DFT results

[r²SCAN] Ta4ReWMnCr (space group Pmm2), 3 + 3 superlattice: E_f = -0.14 eV per atom